r²SCAN molecular dynamics gives the recoil ejection of Mo from the surface of clean (211) surface of molybdenum (outermost Mo atom (8 Mo–Mo bonds to the surface) given a recoil energy of 7.444 eV along the outward normal, 0.97 nm² cell, 0 K, single trajectory) a height of the Mo atom above its initial position at 14.89 fs of 0.56 Å, a height of the Mo atom above its initial position at 28.43 fs of 1.00 Å, a height of the Mo atom above its initial position at 47.36 fs of 1.53 Å, a height of the Mo atom above its initial position at 69.83 fs of 2.06 Å, a height of the Mo atom above its initial position at 92.15 fs of 2.51 Å and a height of the Mo atom above its initial position at 124.73 fs of 3.04 Å.